Calculated properties

Compound  System  Functional  Shortest interfacial H–Si bond, adsorbate H to surface Si [Å]  Shortest interfacial H–Ti bond, adsorbate H to surface Ti [Å]
atomic H adsorbed on Si-terminated C54-TiSi2(111) precovered with 1.7 C6H6 per nm²  in-plane cell area 1.82 nm²  rev-vdW-DF2  1.64  1.93